Calculated properties

When the gas-phase reaction Ni2Cl4 → 2 NiCl2 is calculated with PBE0-D3(BJ) (remark: not checked against measurements; a ground state's spin is unsure), the ΔH_diss at 298 K is 131.2 kJ mol⁻¹ and the reaction entropy at 298 K and 1 bar is 146 J/(mol K).

When the gas-phase reaction [La(iPr)3]2 → 2 La(iPr)3 is calculated with PBE0-D3(BJ) (remark: not checked against measurements), the dissociation enthalpy ΔH at 298 K is 151.1 kJ mol⁻¹ and the reaction entropy at 298 K and 1 bar is 207 J/(mol K).

When the gas-phase reaction [BH2Me]2 → 2 BH2Me is calculated with CCSD(T)//PBE0-D3(BJ) (remark: not checked against measurements), the dissociation enthalpy ΔH at 298 K is 132.4 kJ mol⁻¹.

We ran ωB97M-V//PBE0-D3(BJ) on the gas-phase reaction [InMe2Br]2 → 2 InMe2Br and found that its dissociation enthalpy ΔH at 298 K is 124.6 kJ mol⁻¹, its reaction Gibbs energy, ΔrG, at T = 298 K and p = 1 bar is 70 kJ mol⁻¹, its reaction Gibbs energy, ΔrG, at T = 500 K and p = 1 bar is 31 kJ mol⁻¹ and its reaction Gibbs energy, ΔrG, at T = 700 K and p = 1 bar is -9 kJ mol⁻¹.

We ran ωB97M(2)//PBE0-D3(BJ) on the gas-phase reaction [B(SiH3)3]2 → 2 B(SiH3)3 (remark: not checked against measurements) and found that its dissociation enthalpy ΔH at 298 K is 223.4 kJ mol⁻¹.

When the gas-phase reaction [Zn(NCO)2]2 → 2 Zn(NCO)2 is calculated with r²SCAN-D4//PBE0-D3(BJ) (remark: not checked against measurements), the dissociation enthalpy ΔH at 298 K is 118.1 kJ mol⁻¹.

When the gas-phase reaction [Ge(OtBu)2]2 → 2 Ge(OtBu)2 is calculated with r²SCAN-D4//PBE0-D3(BJ) (remark: not checked against measurements), the dissociation enthalpy ΔH at 298 K is 102.3 kJ mol⁻¹.

When the gas-phase reaction [V(NH2)4]2 → 2 V(NH2)4 is calculated with ωB97M(2)//PBE0-D3(BJ) (remark: not checked against measurements; a ground state's spin is unsure), the dissociation enthalpy ΔH at 298 K is 92.8 kJ mol⁻¹.

We ran PBE0-D3(BJ) on the gas-phase reaction [GaCl2(SH)]2 → 2 GaCl2(SH) (remark: not checked against measurements) and found that its dissociation enthalpy ΔH at 298 K is 130.3 kJ mol⁻¹ and its reaction entropy at 298 K and 1 bar is 202 J/(mol K).

When the gas-phase reaction [AlMe2F]2 → 2 AlMe2F is calculated with r²SCAN-D4//PBE0-D3(BJ), the dissociation enthalpy ΔH at 298 K is 189.6 kJ mol⁻¹.

When the gas-phase reaction [CdH2]2 → 2 CdH2 is calculated with PBE0-D3(BJ) (remark: not checked against measurements; the dimer is a loose pair), the dissociation enthalpy ΔH at 298 K is 27.8 kJ mol⁻¹ and the reaction entropy at 298 K and 1 bar is 99 J/(mol K).

When the gas-phase reaction Al2Me6 → 2 AlMe3 is calculated with ωB97M-V//PBE0-D3(BJ), the dissociation enthalpy ΔH at 298 K is 87.7 kJ mol⁻¹, the reaction Gibbs energy, ΔrG, at T = 298 K and p = 1 bar is 28 kJ mol⁻¹, the reaction Gibbs energy, ΔrG, at T = 500 K and p = 1 bar is -10 kJ mol⁻¹ and the reaction Gibbs energy, ΔrG, at T = 700 K and p = 1 bar is -45 kJ mol⁻¹.

When the gas-phase reaction [WO2Cl2]2 → 2 WO2Cl2 is calculated with ωB97M-V//PBE0-D3(BJ) (remark: not checked against measurements), the dissociation enthalpy ΔH at 298 K is 60.2 kJ mol⁻¹, the reaction Gibbs energy, ΔrG, at T = 298 K and p = 1 bar is 2 kJ mol⁻¹, the reaction Gibbs energy, ΔrG, at T = 500 K and p = 1 bar is -40 kJ mol⁻¹ and the reaction Gibbs energy, ΔrG, at T = 700 K and p = 1 bar is -82 kJ mol⁻¹.

When the gas-phase reaction [BCl2(NMe2)]2 → 2 BCl2(NMe2) is calculated with PBE0-D3(BJ) (remark: not checked against measurements), the dissociation enthalpy ΔH at 298 K is 59.4 kJ mol⁻¹ and the reaction entropy at 298 K and 1 bar is 236 J/(mol K).

When the gas-phase reaction [Cu(iPr-fmd)]2 → 2 Cu(iPr-fmd) (iPr-fmd: N,N'-diisopropylformamidinato) is calculated with ωB97M-V//PBE0-D3(BJ) (remark: not checked against measurements; the functionals disagree widely), the dissociation enthalpy ΔH at 298 K is 440.9 kJ mol⁻¹, the reaction Gibbs energy, ΔrG, at T = 298 K and p = 1 bar is 374 kJ mol⁻¹, the reaction Gibbs energy, ΔrG, at T = 500 K and p = 1 bar is 328 kJ mol⁻¹ and the reaction Gibbs energy, ΔrG, at T = 700 K and p = 1 bar is 284 kJ mol⁻¹.

When the gas-phase reaction [ZrF4]2 → 2 ZrF4 is calculated with ωB97M(2)//PBE0-D3(BJ) (remark: not checked against measurements), the dissociation enthalpy ΔH at 298 K is 97.4 kJ mol⁻¹.

When the gas-phase reaction [ZnCl(SH)]2 → 2 ZnCl(SH) is calculated with r²SCAN-D4//PBE0-D3(BJ) (remark: not checked against measurements), the dissociation enthalpy ΔH at 298 K is 102.3 kJ mol⁻¹.

When the gas-phase reaction [Zn(tBu)2]2 → 2 Zn(tBu)2 is calculated with r²SCAN-D4//PBE0-D3(BJ) (remark: not checked against measurements; the dimer is a loose pair), the dissociation enthalpy ΔH at 298 K is 34.9 kJ mol⁻¹.

When the gas-phase reaction [BaMe2]2 → 2 BaMe2 is calculated with PBE0-D3(BJ) (remark: not checked against measurements), the dissociation enthalpy ΔH at 298 K is 195.2 kJ mol⁻¹ and the reaction entropy at 298 K and 1 bar is 219 J/(mol K).

We ran r²SCAN-D4//PBE0-D3(BJ) on the gas-phase reaction [ZrMe4]2 → 2 ZrMe4 (remark: not checked against measurements) and found that its dissociation enthalpy ΔH at 298 K is 36.8 kJ mol⁻¹.

When the gas-phase reaction [Sr(OMe)2]2 → 2 Sr(OMe)2 is calculated with CCSD(T)//PBE0-D3(BJ) (remark: not checked against measurements), the dissociation enthalpy ΔH at 298 K is 249.7 kJ mol⁻¹.

We ran r²SCAN-D4//PBE0-D3(BJ) on the gas-phase reaction [La(NHMe)3]2 → 2 La(NHMe)3 (remark: not checked against measurements) and found that its dissociation enthalpy ΔH at 298 K is 183.9 kJ mol⁻¹.

We ran PBE0-D3(BJ) on the gas-phase reaction [In(NEt2)3]2 → 2 In(NEt2)3 (remark: not checked against measurements) and found that its dissociation enthalpy ΔH at 298 K is 172.3 kJ mol⁻¹ and its reaction entropy at 298 K and 1 bar is 275 J/(mol K).

When the gas-phase reaction [Y(SiH3)3]2 → 2 Y(SiH3)3 is calculated with CCSD(T)//PBE0-D3(BJ) (remark: not checked against measurements), the dissociation enthalpy ΔH at 298 K is 365.2 kJ mol⁻¹.